First-principles data

HSE06 predicts that LaLu2Zn [#99] has a volume of 29 Å³ per atom.
vdW-DF3-opt1 predicts that Sn2SiGe2 [R3m] has a density of states within about 0.2 eV of the Fermi level of 0.094 states/eV per atom.
LDA predicts that Zn2HgAsI3 [Pm] (+2.4% biaxial strain in the (010) plane) has a calculated band gap of 0.5 eV.
evGW0@PBEsol predicts that BaSeI [#71] has a calculated smallest direct gap of 3.939 eV.